Calculated properties

Na$_2$Si$_2$Se$_5$ (Cmcm) by DFT (PBEsol) → unit-cell edge length a 13.29 Å, b-axis length 13.15 Å, unit cell dimension c 10.86 Å
Sc$_3$Y$_2$AlN$_6$ (C2) by r2SCAN meta-GGA → formation energy from the elements -1.9 eV atom⁻¹
alpha-cristobalite-like CO2 (P41212), (001) surface, 9.9 Å film by HSE03 → calculated band gap E$_g$ 7.4 eV
In$_3$AlAs$_4$ (Cm), (010) face, slab thickness = 10.5 Å by DFT (PBEsol) → conduction band minimum below the vacuum level 4.2 eV